Simulation summary

According to r²SCAN, the (10-10) surface of silica (P6322, no. 182) (terminated by a half-occupied layer of O, with Si2O beneath) has an outward relaxation of surface O atoms relative to the slab center of -0.94 Å.

According to r²SCAN, the (001) surface of SrCaLaBiO6 (Pc, no. 7) (terminated by a half-occupied layer of O, with O and CaBi beneath and, on the other side, terminated by a half-occupied layer of O, with O and SrLa beneath) has an average surface energy of 1.28 J/m2 and an azimuthally averaged mean surface stress (tensile > 0) of -0.1 N/m.

According to r2SCAN with HSE06 band edges, the point defect v_Ag in Ag2Cd3P10 (R3m, no. 160) (3a position (0, 0, 0), optimal growth conditions for forming this defect) (remark: further charges may be stable) has a defect formation energy of the +1 charge state for EF at the valence band edge of 1.14 eV and a defect formation energy of the -1 charge state for EF at the valence band edge of 1.86 eV.

According to r2SCAN with HSE06 band edges, the point defect v_O in B-tantalum pentoxide (C2/c, no. 15) (8f lattice site located at 0.11, 0.45, 0.97) (remark: further charges may be stable) has a number of singly occupied orbitals in the +2 charge state of 0.00, a number of singly occupied orbitals in the +1 charge state of 1 and a number of singly occupied orbitals in the 0 charge state of 0.00.

At the r²SCAN level, a dilute Co solute in Sr2Cr3As2O2 (I4/mmm, no. 139) (remark: it replaces Cr; with a chemical potential of -0.24 eV for the replaced atom) shows a solution energy relative to the elemental solute of 0.16 eV.

According to r²SCAN, a neutral O vacancy in RbGe3TaO9 (P-6c2) (site 6k at 0.4 0.26 0.25, O-rich) has a defect formation energy of 3.64 eV.

According to r²SCAN, the (10-10) surface of ThAu2 (P6/mmm) (ending in Au over Au) has a WF of 4.22 eV.

At the r2SCAN with HSE06 band edges level, the point defect P_Ga in CuPt-ordered GaAs0.5P0.5 (R3m, no. 160) (Wyck. 3a, frac. coords. 0 0 0) shows a PL FWHM (300 K, electron capture, initial charge +2) of 0.29 eV.

According to r²SCAN, the (112) surface of BaPtGa3 (I4mm, no. 107) (Pt-terminated, with BaGa2 beneath and, on the other side, Ga-terminated, with BaGa2 beneath) has an average surface energy of 0.79 J/m2 and an azimuthally averaged mean surface stress (tensile > 0) of 0.6 N/m.

According to r²SCAN, the (110) surface of YZr3N4 (Cmmm, no. 65) (terminated by a half-occupied layer of YZr, with 2 N beneath) has a specific surface energy of 2.54 J/m2.

According to r²SCAN, the (10-11) surface of Nb2RhAl3 (P63/mmc, no. 194) (terminated by a half-occupied layer of Rh, with 2 Al beneath) has a WF of 4.32 eV.

According to r2SCAN+rVV10 with HSE06 band edges, Al on Mg's site in MgHgSn2As4 (I-4) (in the growth that favours it most) (remark: further charges may be stable) has a defect formation energy of the +1 charge state for EF at the valence band edge of -0.31 eV and a defect formation energy of the 0 charge state for EF at the valence band edge of 0.14 eV.